With r2SCAN+rVV10 shifted to the HSE06 gap, we obtain for KNaPdCl$_6$ (potassium sodium palladium chloride) [P312] a direct absorption onset at α = 1 μm⁻¹ of 2.94 eV, a calculated excess of the optical onset over the energy gap of 0.14 eV, a direct absorption onset at α = 10 μm⁻¹ of 3.13 eV, an absorption coefficient at 589 nm from direct transitions of 0.00 per μm and a limiting efficiency of a 0.5-micrometre-thick solar cell based on the direct absorption spectrum of 5.3 %.
Calculations on Y$_3$ZnTe$_2$ (yttrium zinc telluride) [Immm] with r2SCAN+rVV10 yield a volume per atom of 27.7 Å³ per atom.
Calculations on CaAlC (calcium aluminum carbide) [R$\bar{3}$m] with r2SCAN+rVV10 yield a volume per atom of 16.7 Å³ per atom.
Calculations on Na$_3$Np$_2$PuSe$_6$ (sodium neptunium plutonium selenide) [C2/m] with r2SCAN+rVV10 shifted to the HSE06 gap yield a refractive index n (λ → ∞) of 2.62, an ion-clamped dielectric constant of 6.87, an optical constant n at 589 nm of 2.32, a long-wavelength birefringence of 0.504, a Δn(589 nm) of 0.194 and a direct absorption onset at α = 1 μm⁻¹ of 1.69 eV.
Calculations on Rb$_2$Y$_2$PaSe$_6$ (rubidium yttrium protactinium selenide) [C2/m] with r2SCAN+rVV10 yield a ΔE$_{hull}$ of 3 meV atom⁻¹, a cohesive energy per atom of 4.97 eV atom⁻¹, a density ρ of 4.82 g cm⁻³ and a DFT+SOC formation energy of -1.928 eV atom⁻¹.
Calculations on Ni2ErB2C [I4/mmm] with r²SCAN yield a worst-axis ρ$_{0λ}$ of 10.7 ×10⁻¹⁶ Ω m².
With r²SCAN, we obtain for YbZnIn intermetallic [P6$_3$/mmc] an average net Bader charge per Yb atom of 1.31 e, an average net Bader charge per Zn atom of -0.55 e and an average net Bader charge per In atom of -0.76 e.
Calculations on Tl$_2$AgZnF$_6$ (thallium silver zinc fluoride) [I4/mmm] with r²SCAN yield a m$_n$* parallel to the (001) plane of 1.6 m₀.
Calculations on Li$_2$MgTl intermetallic [Fm$\bar{3}$m] with r²SCAN yield a shear modulus of 20.4 GPa, a Young's modulus E of 50.0 GPa, a Poisson's ratio ν of 0.23, a density ρ of 5.35 g cm⁻³, a bulk modulus under hydrostatic loading of 30.4 GPa and a universal elastic anisotropy index of 4.9.
With r²SCAN, we obtain for Ba12MgAg5 [Immm] an Ag–Ag nearest-neighbor distance of 2.87 angstrom, a nearest-neighbour Ba–Ag distance of 3.40 angstrom and a nearest-neighbour Ba–Mg distance of 3.94 angstrom.
Calculations on BaMnGe (barium manganese germanide) [P4/nmm] with r²SCAN yield a CIELAB lightness L* of 74, a CIELAB a* (+ red, − green) of -5, a b* of 3 and a C*$_{ab}$ of 6.
With HSE06, we obtain for CaNbSi$_2$O$_7$ [C2] a calculated smallest valence-to-conduction band separation at the same k-point of 2.32 eV.